GW (G0W0 from PBE) predicts that Al2As3Ga4P3 in Pm has a calculated smallest valence-to-conduction band gap at the same k-point of 1.816 eV. DD-RSH-CAM gives BiGaO3 in R-3c a calculated smallest valence-to-conduction band gap at the same k-point of 4.038 eV. GGA-PBEsol predicts that Ba2CdF6 in I4/mmm (using the Ba2CoF6 cell parameters) has a calculated smallest valence-to-conduction band gap at the same k-point of 5.342 eV. GGA-PBEsol predicts that ordered CdAlSi0.5Ge0.5O4F in C2 has a calculated smallest valence-to-conduction band gap at the same k-point of 2.665 eV.